Simulation summary

Within r2SCAN+rVV10, WN(0001) on top of MgB$_4$(100) is found to have a shortest nearest-neighbor distance across the interface of 2.19 Å and an interface dipole of 1.49 eV.
Within a dielectric-dependent hybrid + SOC, YAl0.25Lu0.75O3/LaGa0.5Sc0.5O3 on SrTiO3(001) (remark: this method failed a lab check: barrier for electrons) is found to have a conduction-band edge of LaGa$_{0.5}$Sc$_{0.5}$O$_3$ above that of YAl$_{0.25}$Lu$_{0.75}$O$_3$ of -0.044 eV.